Calculated properties

## V2Pd5Au in I4/mmm
r2SCAN results
remark: not the ground state
magnetization M: 0.45 Bohr magnetons per atom

## Eu2O2S in P-3m1, (10-11) surface, 11.9 Å film
PBEsol results
magnetization M: 2.40 Bohr magnetons per atom

## CoTeO3 in Pnma
PBE0 results
remark: not the ground state
magnetization M: 0.60 Bohr magnetons per atom

## ScMnRh2 in Fm-3m
HSE06 results
magnetization M: 1.19 Bohr magnetons per atom